## H atom transfer from adsorbed CH3CH(CH3)NH2 to the Al-terminated NiAl(100) surface, leaving CH3CH(CH3)NH*
rev-vdW-DF2 results
remark: not checked against measurements
reaction energy (each species adsorbed separately): -0.97 eV